Computed values

P2Pb3Se6 in No. 147, -1% axial strain in the [1-100] direction by r2SCAN → directionally averaged hole effective mass (harmonic mean) 0.325 m_0, E_strain 0.225 meV atom⁻¹, σ_uniaxial (tensile > 0) -0.239 GPa